According to LC-ωPBE-D3(BJ)/SMD//B3LYP-D4, the aqueous cleavage of the Si-O bond of Si(CH3)(OH)2-OSiH3 (a cluster model of a low-k organosilicate) by water (helped by acetic acid) (microsolvated by 3 extra waters, 1 mol/L etchant, associative route, not the most favorable path found) (remark: this method missed its lab check) has a maximum Gibbs energy rise from the reactants or any minimum to a later transition state at 25 °C of 94.8 kJ mol⁻¹.

At the harmonic transition-state theory on optB88-vdW//rev-vdW-DF2 level, the splitting of surface-bound Ni(CH2CHCH2)2 into adsorbed Ni(CH2CHCH2)(CH2CCH2) and one hydrogen adatom on the silicon-terminated (111) face of NiSi2 precovered with 7.8 chlorine atoms per square nanometer (1.15 nm² surface supercell) (remark: the same calculation in rev-vdW-DF2 missed its lab check on clean surfaces' barriers; the surface itself rearranges; the layer rearranges into a higher form than its reference, and a lower one may exist; may be too fast, as any rise to the separated fragments isn't counted) shows a log10(reaction probability per collision from the gas) at 300 °C, site blocking by the layer ignored of -20.2.

At the RPBE//rev-vdW-DF2 level, an adlayer of atomic Al on Al/Cu-terminated η2-CuAl(001) (axes b < c < a) (1.23 nm² cell) (remark: not checked against measurements) shows an E_f per adsorbate at 12.2 nm⁻² (average, referenced to bulk Al) of 0.02 eV, an E_f per adsorbate at 14.6 nm⁻² (average, referenced to bulk Al) of 0.04 eV and an E_f per adsorbate at 17.0 nm⁻² (average, referenced to bulk Al) of 0.07 eV.

According to LAK on r2SCAN geometries, a Ga atom (bonded to 5 O; 3.88 Å from the defect) at an O vacancy (charge +2; the missing O was bonded to 3 Ga; nearest metals Ga at 1.8 Å, Ga at 2.0 Å, Ga at 2.4 Å, Ga at 3.2 Å and Ga at 3.2 Å) in amorphous Ga-Zn oxide (Ga:Zn = 5:1) (remark: such values missed their lab check; a learned potential made the glass) has a ⁷¹Ga NMR quadrupolar coupling parameter C_Q of -10.8 MHz.

At the rev-vdW-DF2 level, the band of the O-H stretch of weakly hydrogen-bonded OH bonded to Si (the lower in wavenumber of 2 such; one mode per cell) at the reacting site before the step Ge-O-H* + HfCl4 → Ge-O-HfCl3* + HCl (earlier: GeCl4 binds at O-H and loses Cl as HCl, then H2O replaces the grafted group's Cl with OH, releasing HCl (three times)) on α-cristobalite SiO2(101) with 4.9 single silanols per nm² (1.6 nm² cell) (remark: not checked against measurements) shows a surface-normal component of the infrared intensity per cell of 17 km/mol.

At the PBEsol with a finer k-mesh on r2SCAN+rVV10 geometries level, a Pca2_1 Hf0.5Zr0.5O2(111) ferroelectric capacitor with Pt(111) electrodes under short-circuit boundary conditions (6 cation planes thick, ordered alloy, fcc Pt strained to fit the film, abrupt single-domain model, polarization counted from cubic fluorite, with 1 O added for each outermost cation at its top interface) (remark: not checked against measurements; an electrode reconstructed; an energy is sensitive to the k-mesh) shows an E_up − E_down per unit area of -0.30 J/m².

At the rev-vdW-DF2 level, Cu(P(CH3)3)(acac) adsorbed on Al-terminated θ-CuAl2(001) precovered with 5.5 C2H5 per nm² (1.83 nm² cell, acac: acetylacetonate) (remark: this method missed its lab check on clean surfaces; the surface itself rearranges; an adsorbed state may be short-lived; it may split as it lands; a bond is so stretched that an adsorbate may be little more than its pieces; the clean surface was searched harder than the layer; it binds differently on the clean surface) shows a coverage-induced change in adsorption energy from the clean surface (positive if weaker) of 2.92 eV.

At the r2SCAN on HSE06 geometries level, substitutional As paired with a C interstitial (As_C–C_i) in diamond (carbon) (charge +2, spin 1/2, about Cs symmetry, nucleus: C with 3 C at 1.31 to 1.40 Å, part of the defect, 1.31 Å from the atom with the most spin) shows an integrated spin magnetization in the atom's Voronoi volume of -0.013 electrons.

According to r2SCAN+rVV10, the reaction Si-N + H2 → Si-H + H-N of one molecule with one Si-N bond in a-Hf2Si2O5N2 (at one 1.71 Å bond picked for a low transition state, with the attacked Si bonded to 2 O and 2 N, and the leaving N to 1 Si and 3 Hf at angles of 84°, 123° and 134° to the bond, at the transition state) (remark: a learned potential made the glass; other bonds change too; the attacked bond doesn't fully break; a higher saddle may lie on the way) has an internuclear distance r between the attacked silicon and the leaving nitrogen of 1.78 Å, a r(Si_attacked–H_mol) for the molecule's attacking atom of 2.25 Å, a distance between the attacking H of the molecule and the transferred H of 1.73 Å and an interatomic distance between the departing N and the migrating H of 1.05 Å.

At the RPBE-D3(0) on r2SCAN+rVV10 geometries level, one N atom on free-standing graphene with a divacancy whose 4 rim atoms each carry one H (at the saddle point for passage through the sheet) shows a total magnetic moment of 1 Bohr magnetons.

At the HSE06 on r2SCAN geometries level, an O atom (bonded to 4 Zn; 2.79 Å from the defect) at an O vacancy holding two H (charge 0; as two H on metals; the missing O was bonded to 2 In and 2 Zn; nearest metals Zn at 1.9 Å, In at 2.2 Å, In at 2.5 Å, Zn at 2.7 Å and Zn at 3.6 Å) in a-InZnO (In:Zn = 1:5) (remark: such values missed their lab check; a learned potential made the glass) shows a C_Q(¹⁷O) of 3.77 MHz.

At the rev-vdW-DF2 level, an ordered monolayer of the silanetriol C8H20O3Si (O-H* + R-Si(OH)3 → O-Si(OH)2R* + H2O, R = octyl) on hydroxylated m-HfO2(-111), 2.3 terminal OH nm⁻² and 2.3 bridging OH nm⁻² (molecules packed at 2.29 per nm², 1 to a cell) (remark: not checked against measurements; the silanes aren't cross-linked; protons moved, so the layer isn't quite the equation's product; includes a rearrangement of the surface) shows a reaction energy per molecule relative to the uncoated surface and gas-phase molecules (negative = favorable) of -2.12 eV and a reaction energy per unit area relative to the uncoated surface and gas-phase molecules (negative = favorable) of -4.9 eV/nm².

According to HISS, N on Si's site near the interface of Si2N2O on Si(001) (3.9 Å into the Si from interface 1) (remark: one site in one model; shallow levels aren't counted) has a most stable defect charge state with the Fermi energy at the top of the silicon valence band of 0.00 e and a defect charge state with the Fermi level at the Si conduction band edge of -1 e.

At the HSE06 on r2SCAN+rVV10 geometries level, tetragonal (P42/nmc) HfO2 co-doped with 3.12 at.% Ca and 6.25 at.% Ta (cation basis) (0 GPa, Hf29Ta2CaO64 quasirandom supercell, single configuration) (remark: not checked against measurements; the tetragonal cell is distorted, and is tetragonal only on average) shows a calculated band gap (counting any defect levels) of 5.43 eV.

According to PBEsol on r2SCAN geometries, substitutional Sc (ScAg) in Ag (metallic silver) (space group Fm-3m, #225) (remark: not checked against measurements) has a Sc defect formation energy (reference: elemental bulk Sc) of -1.01 eV.

According to RPBE, P transport along the (11-23)/[1-100] symmetric tilt grain boundary in hexagonal close-packed Ru (remark: the same calculation in r2SCAN missed its lab check) has a segregation energy from the Ru lattice interior, most stable bulk site as reference (negative = stable segregation) of -1.60 eV.

At the r2SCAN meta-GGA level, a Zn atom (bonded to 4 O; 3.87 Å from the defect) at an O vacancy (charge +2; the missing O was bonded to 2 Ga and 2 Zn; nearest metals Ga at 2.2 Å, Zn at 2.4 Å, Zn at 2.5 Å, Ga at 2.6 Å and Ga at 3.2 Å) in a-GaZnO (Ga:Zn = 1:1) (remark: such values missed their lab check; a learned potential made the glass) shows a ⁶⁷Zn NMR quadrupolar coupling parameter C_Q of 17.4 MHz and an EFG asymmetry parameter η of 0.46.

At the r2SCAN meta-GGA level, N at an interstitial site (N_i) in ordered Mg0.125Zn0.875Se (space group F-43m, #216) (ordered alloy) shows a Bader charge on N for defect charge state q = +1 of -1.12 e, a Bader charge on N for defect charge state q = 0 of -1.12 e and a Bader charge on N for defect charge state q = -1 of -1.43 e.

According to harmonic transition-state theory on r2SCAN+rVV10//rev-vdW-DF2, the reaction Ti(N(CH3)2)3Cp(NH)* → Ti(N(CH3)2)3(Cp)* + NH* on N/Ti-terminated TiN(100) (remark: the same calculation in rev-vdW-DF2 missed its lab check on barriers; a much lower path may exist) has a log10 of the rate constant of the forward reaction in s⁻¹ at 200 °C of -6.5, a log10 of the rate constant of the forward reaction in s⁻¹ at 300 °C of -2.5, a log10 of the rate constant of the forward reaction in s⁻¹ at 400 °C of 0.3 and a log10 of the backward rate constant in site⁻¹ s⁻¹ at 300 °C and unit coverages of 2.3.

According to LAK on r2SCAN geometries, an O atom (bonded to 4 Zn; 3.36 Å from the defect) at interstitial H (charge -1; as a hydroxyl; nearest metals Zn at 2.2 Å, Zn at 2.4 Å, Zn at 2.4 Å, Zn at 2.4 Å and Zn at 2.7 Å) in amorphous Ga-Zn oxide (Ga:Zn = 1:2) (remark: such values missed their lab check; a learned potential made the glass; metals trap two of the electrons, and in HSE06 such forms are almost never as stable as charge +1; includes a lasting rearrangement of the glass) has a C_Q(¹⁷O) of -1.80 MHz.

According to ωB97X-D3(BJ), the transition state of the gas-phase protolysis Ni(CH2CHCH2)Cp + H2O2 → Ni(OOH)Cp + CH3CHCH2 (singlet PES) has a bond-forming H···C distance of 1.41 Å and a Mayer bond index for the forming H-C bond of 0.51.

At the r2SCAN meta-GGA level, Cr incorporated on the Al sublattice (CrAl) in AlSc (space group Pm-3m, #221) (remark: not checked against measurements) shows a defect formation energy of dissolved Cr, chemical potentials fixed by bulk Cr and bulk Al of 0.91 eV.

At the ωB97M-V/SMD//B3LYP-D4 level, the fourth intermediate in the aqueous cleavage of the Si-N bond of SiF3-NHCH3 (a cluster model of SiCN) by water (helped by H3PO4) (3 further explicit waters, etchant at 1 mol/L, associative path; at this point: adduct) shows a Si-N Wiberg bond order (bond to the leaving group) of 0.47, an intrinsic atomic orbital (IAO) charge on the Si center of 2.01 e, an IAO charge q(N) of the leaving atom of -0.64 e and a new-bond Si–O Wiberg index of 0.70.

At the TASK on r2SCAN geometries level, ZnSe (F-43m) with Na on 6.25% of the Zn sites (1.4×10²¹ cm⁻³) (periodic array of neutral dopants, at the undoped r2SCAN lattice, no spin-orbit coupling) (remark: the same calculation in HSE06 missed its lab check) shows an energy upshift ΔE of the fundamental absorption edge of 0.506 eV, a hole optical mass of 0.877 mₑ and a Drude plasma frequency of 1.47 eV.

At the r2SCAN ΔSCF on r2SCAN+rVV10 geometries level, a surface Zr atom (bonded to 6 O, and to C of the adsorbate; 0.9 Å below the adsorbate-free surface's top heavy atom) beside intact adsorbed ZnEt2 on clean m-ZrO2(-111) (surface coverage 0.75 nm⁻²) (remark: its lab check passed, but had no case like this; less sure for a transition metal in a compound) shows a XPS chemical shift of Zr 3d5/2 from the substrate component of -0.03 eV, a ΔBE_initial(Zr 3d5/2) vs. substrate peak of -0.01 eV and a final-state contribution to the Zr 3d5/2 core-level shift relative to the substrate peak of -0.02 eV.

According to r2SCAN+rVV10, the reaction PH2C(CH3)3(g) → PHC(CH3)3* + H* (dissociative adsorption) at the two atoms of one dimer (bare As and bare As) on clean AlAs(001)-c(4×4)β surface (the dimer sits at the centre of its block, 1.28 nm² lateral cell) (remark: its k-points omit Γ, so the gap may be too wide) has a slab HOMO energy vs. vacuum before reaction of -5.33 eV and a vacuum-referenced LUMO level of the slab prior to the reaction of -4.15 eV.

According to ωB97M-V/SMD//B3LYP-D4, the third transition state in the aqueous cleavage of the Si-O bond of Si(OH)3-OAl(OH)2(H2O) (a cluster model of a silicate of Al) by HF with H3O⁺ (3 further explicit waters, etchant at 1 mol/L, its parts already together, associative path; at this point: Si-O breaks) has a Si-O Wiberg bond order (bond to the leaving group) of 0.05.

At the r2SCAN+rVV10 level, a ferroelectric Pca2_1 Hf0.5Zr0.5O2(001) film sandwiched between Zr(0001) electrodes under short-circuit conditions (hcp zirconium strained onto a cation-ordered film of 8 cation planes, sharp-interface monodomain model, polarization relative to the cubic CaF₂-type structure) (remark: not checked against measurements; the electrode is strained by up to 6.6%; an electrode reconstructed) shows an out-of-plane internal field E_int in the film (positive if parallel to the polarization) of 3.4 MV/cm.

At the HSE06 on r2SCAN geometries level, a Ga atom (bonded to 4 O; 3.18 Å from the defect) at interstitial H (charge -1; as a hydroxyl; nearest metals Ga at 2.4 Å, Zn at 2.5 Å, Zn at 2.7 Å, Ga at 3.2 Å and Ga at 3.2 Å) in a-GaZnO (Ga:Zn = 2:1) (remark: such values missed their lab check; a learned potential made the glass; metals trap two of the electrons) shows a ⁷¹Ga NMR quadrupolar coupling parameter C_Q of -16.2 MHz.

At the r2SCAN ΔSCF on r2SCAN+rVV10 geometries level, a W atom (in F5W; bonded to 5 F, and to S of the surface) of the adsorbed product of the step S-H* + WF6 → S-WF5* + HF on Ge(100)-(2×1) with every dimer capped by one SH and one H, the SH groups aligned on one side of the row (surface coverage 0.78 nm⁻²) (remark: not checked against measurements; the product may have lower forms; less sure for a transition metal in a compound) shows an initial-state W 4f7/2 chemical shift referenced to W bonded to 6 F atoms in the free WF6 molecule of -1.53 eV.

According to RPBE//rev-vdW-DF2, the reaction Si3H8* → SiH3SiHSiH3* + H* on Si-terminated NbSi2(10-12) precovered with 7.8 CH3O per nm² (1.53 nm² cell) (remark: the surface itself rearranges; an adsorbed state may be short-lived; it may split as it lands; the barrier may be too low, as DFT didn't follow the whole path; the reactant is unbound in this method, so this means little) has an energy barrier for the surface reaction from the adsorbed initial state of 2.53 eV.

At the rev-vdW-DF2 level, the reaction Co(iPr-amd)2* → Co(iPr-amd)* + iPr-amd* on Co/Si-terminated CoSi2(110) (iPr-amd: N,N'-diisopropylacetamidinate) (remark: this method missed its lab check; the surface itself rearranges; DFT didn't follow the whole path; further bonds break past the saddle) shows an energy barrier for the surface reaction from the adsorbed initial state of 0.55 eV and a transition-state energy referenced to the vapour-phase reactant of -2.21 eV.